Calculated properties

Q: What does PBE give for MnRuZn3Sn2 [Pnma]?
A: The E_form is -0.05 eV atom⁻¹.

Q: What does GFN1-xTB (tight binding) give for ordered WZrS1.5Se2.5 [#156] (remark: doubtful: it relaxed to a cell whose proportions differ from the given one's by over 8%)?
A: The compression modulus is 53 GPa.

Q: What does PBEsol give for ScAl5N6 [#12] (+2% uniaxial strain parallel to [010])?
A: The length of lattice vector a is 5.033 Å, the b lattice parameter is 8.949 Å, the c-axis lattice parameter is 5.030 Å, the calculated density is 4.088 g/cm³, the average nearest-neighbor distance is 2.008 Å and the shortest bond length from Sc to its first coordination sphere is 2.136 Å.

Q: What does rigid-ion Morse (force field) give for Mg2ZnO3 [#12] (-3% equibiaxial strain in (001))?
A: The strain energy per atom is 19.89 meV per atom and the mean in-plane stress σ_∥ (positive = tensile) is -11.92 GPa.

Task: estimate the GLLB-SC result for ordered Mg0.75Zn0.25SiAs2 [#1].
Answer: computed band gap E_g 1.97 eV

Q: What does BLYP give for Na4Br3Cl [Pm-3m] (at 1 GPa)?
A: The electron effective mass m* is 0.35 m0.

Task: estimate the LDA result for NaLiTa2O4 [P-3m1] (remark: doubtful).
Answer: electron effective mass m* 0.82 m0

Q: What does PW91 give for Zn2SSe [P4/mmm]?
A: The mean atomic volume is 18.4 Å^3/atom.

Q: What does PET-OMAD-S (machine-learned potential) give for IrNiSi2 [#25] (-1% equibiaxial strain in (001))?
A: The strain energy per atom is 2.673 meV per atom and the mean in-plane stress σ_∥ (positive = tensile) is -3.480 GPa.

Q: What does PBEsol give for Ca5Cl2Br8 [P4/n]?
A: The lowest zone-center optical phonon frequency (negative if imaginary) is 36.75 cm-1.

Q: What does PBEsol give for Ge3As4 [P63]?
A: The mean atomic volume is 26.3 Å^3/atom.

Task: estimate the PBE result for Ga2Al5BN8 [P3m1].
Answer: computed minimum direct band gap 2.917 eV

Q: What does PBEsol give for GeSSe [P2/m] (remark: doubtful)?
A: The DOS within ~0.2 eV of E_F is 0.141 states/eV per atom.

Task: estimate the PBEsol result for ordered In0.75Ga0.25N [#156] (+1% (0001) biaxial strain, out-of-plane dimension fixed).
Answer: strain energy per atom 2.702 meV per atom and mean in-plane stress σ_∥ (positive = tensile) 3.148 GPa

Q: What does rev-vdW-DF2 give for GaBNP [#156]?
A: The DOS within ~0.2 eV of E_F is 0.152 states/eV per atom and the average Fermi velocity is 11.93 10⁵ m/s.

Task: estimate the PBEsol result for WO3 [#221] (-2% uniaxial strain parallel to [110]) (remark: without LO-TO splitting).
Answer: highest Γ-point phonon frequency 598 cm-1